Calculated properties

According to hybrid DFT (HSE06), interstitial B near the interface of amorphous SiO2 on amorphous InGaZnO4 (0.6 Å into the amorphous SiO2 from interface 2, bonded to 3 O at charge +3, bonded to 3 O at charge +1) (remark: one site in one model; this method missed its lab check) has an isotropic B-11 hyperfine coupling of the atom with the most spin (charge state +2) of 513.2 MHz.